First-principles data

We ran HSE06@PBE on a sheet of Bi2InSbTe3Se3 (Cm) (1 layer) (remark: doubtful) and found that its electron affinity (EA) is 4.44 eV.
We ran HSE06 on a (100)-oriented surface of BaCdFP (P4/nmm, tetragonal) (8.7 Å thin film) and found that its electron affinity (EA) is 2.25 eV.
We ran PBE on the (110) surface of chalcopyrite CuGaS2 (I-42d) (9.4 Å film) and found that its electron affinity (EA) is 3.93 eV.
When the (110) surface of SnGe (F-43m) (4.3 Å film, hydrogen-capped) is calculated with PBE, the electron affinity (EA) is 3.45 eV.
We ran HSE06@PBE on an ultrathin sheet of antimony(III) selenide (Pnma, orthorhombic) (2 ML) and found that its electron affinity (EA) is 4.02 eV. Measurements on Sb2Se3 (Pnma) find an electron affinity of 4.15 eV.
When a (100)-oriented surface of zirconium oxide (C2/m, monoclinic) (12.6 Å thin film) is calculated with revPBE, the electron affinity (EA) is 2.61 eV. In experiments on ZrO2 (phase not stated), the electron affinity is 2.4 eV.
When a (112̄0) surface slab of GaInN₂ (film thickness ~8 Å, plane indexed on the ordered lattice, Sc replacing the outermost In atoms) is calculated with LDA, the electron affinity (EA) is 3.14 eV.
We ran PBE0@PBE on the (001) surface of YNbO4 (P2/c) (13.1 Å film) and found that its electron affinity (EA) is 2.67 eV.
When a (110)-oriented surface of elpasolite CoF₆NaRb₂ (6.1 Å thin film) is calculated with PBE, the electron affinity (EA) is 5.35 eV.
We ran LDA on a sheet of SnO (Pmn21) (1 layer) and found that its electron affinity (EA) is 3.14 eV. In experiments on SnO (P4/nmm), the electron affinity is 3.8 eV (printed film about 4 nm thick, UPS).
We ran optB88-vdW on an ultrathin sheet of copper monochloride (P4₂/ncm, tetragonal) (4 ML) and found that its electron affinity (EA) is 3.84 eV.
When the (11-20) surface of InGaSb2 (P3m1) (8.9 Å film) is calculated with HSEsol, the electron affinity (EA) is 3.74 eV.